When an O atom (in C6H20HfLaN3O2; bonded to 2 H and La; donating an H bond to O) of the adsorbed product of the step La-O-H* + Hf(NMe2)4 → La-O-Hf(NMe2)3* + HNMe2 (earlier: LaCp3 binds at O-H and loses Cp as CpH, then H2O replaces the grafted group's Cp with OH, releasing CpH (twice)) on α-cristobalite SiO2(101) with 4.9 single silanols per nm² (coverage 0.61 per nm²) is calculated with PBEsol ΔSCF on r²SCAN+rVV10 geometries (remark: its lab check passed, but had no case like this; the product may have lower forms; less sure, as electrons probably drifted into a level that the hole pulls down), the oxygen 1s ionisation energy referred to the adsorbate-free surface's vacuum level after calibration against a single measured line is 539.39 eV and the O 1s binding energy shift relative to the substrate peak is 1.45 eV.
When an O atom (in Cl3HMoO; bonded to H and Mo; accepting an H bond from O) of the adsorbed product of the step O-MoCl4* + H2O → O-MoCl3(OH)* + HCl (earlier: MoCl5 binds at O-H and loses Cl as HCl) on hydroxylated alpha-phase Al2O3 (0001) with 15.3 × 10¹⁴ bridging OH groups per cm² (adsorbate coverage of 0.73 per nm²) is calculated with HSE06 ΔSCF on r²SCAN+rVV10 geometries (remark: its lab check passed, but had no case like this; the product may have lower forms), the oxygen 1s ionisation energy referred to the adsorbate-free surface's vacuum level after calibration against a single measured line is 535.68 eV and the O 1s binding energy shift relative to the substrate peak is 1.52 eV.
We ran HSE06 ΔSCF on r²SCAN+rVV10 geometries on an O atom (bonded to C and Si, and to Hf of the surface; one of 2 alike) of intact adsorbed SiPh(OMe)3 on monoclinic HfO2(-111) hydroxylated to 2.3 bridged and 2.3 terminal OH groups/nm² (adsorbate coverage of 0.76 per nm²) (remark: its lab check passed, but had no case like this) and found that its oxygen 1s ionisation energy referred to the adsorbate-free surface's vacuum level after calibration against a single measured line is 537.60 eV and its O 1s binding energy shift relative to the substrate peak is 2.41 eV.